First-principles data

formula	case	method	remark	result
polar o-ZrO2 with 6.25% of the cations replaced by Lu and 1.56% of the O sites left vacant as compensation	(001)-oriented film at +2% epitaxial strain, biaxial, one Zr30Lu2O63 special quasirandom structure, uniform switching through the t-phase	r2SCAN	not checked against measurements; the tetragonal structure is no minimum here, so the path may pass by others	switching barrier 24.1 meV per formula unit; energy of the reversed state relative to the start, with the dopants left in place 7.7 meV per formula unit; spontaneous polarization (half the charge switched along c) 39.2 μC/cm²
wurtzite Al0.75Sc0.25N with Ti on 8.33% of the cation sites and C on 8.33% of the anion sites	stress-free, one quasi-random Al32Sc12Ti4C4N44 cell, uniform polarization reversal through the layered hexagonal structure	r2SCAN	not checked against measurements	switching barrier 101.2 meV per formula unit; energy of the reversed state relative to the start, with the dopants left in place 29.9 meV per formula unit; spontaneous polarization (half the charge switched along c) 110.1 μC/cm²
polar o-Hf0.75Zr0.25O2 with 3.12% of the cations replaced by Ba and 1.56% of the O sites left vacant as compensation	zero pressure, single Hf23Zr8BaO63 SQS realization, lowest switching path found with all atoms free to move independently, 32 f.u.	LDA	not checked against measurements; may be too low	switching barrier 50.6 meV per formula unit
polar o-Hf0.5Zr0.5O2 with 12.5% of the cations replaced by Sc and 3.12% of the O sites left vacant as compensation	(111) film under 0% biaxial strain, one quasirandom Hf14Zr14Sc4O62 supercell, lowest of the unconstrained polarization-reversal paths found, 32 f.u. reversed	PBEsol	not checked against measurements	switching barrier 19.9 meV per formula unit
polar orthorhombic (Pca21) Hf0.5Zr0.5O2 with Ge on 6.25% of the cation sites and Ce on 6.25% of the cation sites	stress-free, one quasi-random Hf14Zr14Ge2Ce2O64 cell, lowest unconstrained path found for polarization reversal in 32 formula units	r2SCAN	not checked against measurements; the path passes a structure below both polar states; its saddle is one of uniform reversal	switching barrier 5.7 meV per formula unit
ZrO2:(La,V) in the polar Pca2₁ phase, on 3.12% and 3.12% of cation sites respectively	zero stress, one Zr30LaVO64 SQS supercell, coherent switching path through the t-phase	r2SCAN+rVV10	not checked against measurements	switching barrier 19.9 meV per formula unit; energy of the reversed state relative to the start, with the dopants left in place -9.6 meV per formula unit; spontaneous polarization (half the charge switched along c) 47.3 μC/cm²
polar Pca2₁ ZrO2 with anion-site N at 3.12% and charge-compensating O vacancies at 1.56% of the O sites	(111) film, in-plane strain 0% (biaxial), Zr32O61N2 cell, uniform P → −P path via the tetragonal structure	HSE06 on r2SCAN+rVV10 geometries	not checked against measurements	switching barrier 32.2 meV per formula unit
polar orthorhombic (Pca21) HfO2 with Sr on 6.25% of the cation sites and compensating vacancies on 3.12% of the O sites, with the dopants filling adjacent cation planes in turn, normal to the polar phase's c axis	stress-free, Hf30Sr2O62 cell, uniform polarization reversal with oxygen crossing the cation planes, through Pbcm	PBEsol	not checked against measurements	switching barrier 155.0 meV per formula unit; energy of the reversed state relative to the start, with the dopants left in place -0.1 meV per formula unit; spontaneous polarization (half the charge switched along c) 60.2 μC/cm²
polar o-HfO2 with 6.25% of the cations replaced by In and 1.56% of the O sites left vacant as compensation	(001) film, +2% biaxial strain, Hf30In2O63 SQS cell, homogeneous polarization switching via Pbcm with O crossing the cation planes	r2SCAN	not checked against measurements	switching barrier 198.1 meV per formula unit; energy of the reversed state relative to the start, with the dopants left in place 12.4 meV per formula unit; spontaneous polarization (half the charge switched along c) 72.2 μC/cm²
wurtzite GaN containing 25 at.% neodymium relative to total cations	zero stress, single Ga36Nd12N48 SQS, homogeneous polarization switching via the nonpolar h-BN-like phase	LDA	not checked against measurements	switching barrier 350.4 meV per formula unit; energy of the reversed state relative to the start, with the dopants left in place 12.1 meV per formula unit; spontaneous polarization (half the charge switched along c) 115.4 μC/cm²
wurtzite GaN co-doped with Mg (12.5% of cation sites) and W (4.17% of cation sites)	zero pressure, single Ga40Mg6W2N48 SQS realization, lowest switching path found with all atoms free to move independently, 48 f.u.	r2SCAN+rVV10	not checked against measurements	switching barrier 101.2 meV per formula unit
polar orthorhombic (Pca21) HfO2 with Sc on 6.25% of the cation sites and compensating vacancies on 1.56% of the O sites	(111) film at -2% biaxial strain, one quasi-random Hf30Sc2O63 cell, uniform polarization reversal with the polar and spacer layers swapping roles	r2SCAN	not checked against measurements	switching barrier 63.9 meV per formula unit; energy of the reversed state relative to the start, with the dopants left in place 16.0 meV per formula unit; spontaneous polarization (half the charge switched along c) 53.2 μC/cm²